DFT results

[DFT (r2SCAN)] MgS (magnesium sulfide) in #194: shear modulus = 24 GPa, Young's modulus = 63 GPa
[DFT (PBEsol)] C3 N3 Ta5 in #12: shear modulus = 169 GPa, Young's modulus = 422 GPa
[DFT (r2SCAN)] magnesium beryllium nitride (Mg7Be16N15) in #12: ΔH_f = -1.15 eV/atom
[r2SCAN+rVV10] F1 H2 N1 Zn1 in #25: volume per atom = 9.1 Å3/atom